Crystal; Case; Method; Result
second transition state in the aqueous cleavage of the Ge-N bond of Ge(OH)3-NHGeH3 (a cluster model of germanium oxynitride) by F⁻; "3 further explicit waters, etchant at 1 mol/L, associative path; at this point: H transfer"; B3LYP-D4/C-PCM; "Ge–N(leaving group) distance 1.958 Å; magnitude of the imaginary vibrational frequency 1053 cm⁻¹"
second intermediate in the aqueous cleavage of the Ge-N bond of Ge(OH)3-NHGeH3 (a cluster model of germanium oxynitride) by HF2⁻; "3 further explicit waters, etchant at 1 mol/L, associative path; at this point: adduct"; B3LYP-D4/C-PCM; Ge–N(leaving group) distance 2.066 Å
gaseous Ge(NH2)4; -; PBE0-D3(BJ); "Ge-N bond length (central atom to ligand) 1.826 Å; intrinsic atomic orbital (IAO) charge of the central Ge atom 1.39 e; Bader charge of the central Ge atom 2.21 e"
gaseous Ge(NEtMe)2; -; PBE0-D3(BJ); "Ge-N bond length (central atom to ligand) 1.842 Å; intrinsic atomic orbital (IAO) charge of the central Ge atom 0.52 e; Bader charge of the central Ge atom 1.05 e"
gaseous Ge(NH2)⁻; triplet, anion of: amidogermanium; ωB97X-D3(BJ); Ge–N distance 1.961 Å